Computed values

AlN(0001) with 75% of the surface Al atoms terminated by OH and 25% by H2O, after adsorption of 2.0 HF/nm² (1.00 nm² cell) was studied in r²SCAN+rVV10 (remark: a rebuilt layer, which a real surface needn't reach; from a provisional projection; the polar slab has an unscreened field; the starting surface has a lower form), where its ⟨ICOHP⟩ of intact Al–N back bonds, before modification, surface Al sites taking up 1 added F equals -5.86 eV and its average Al-N back-bond ICOHP after surface modification (unbroken bonds, surface Al with 1 added F) equals -5.61 eV.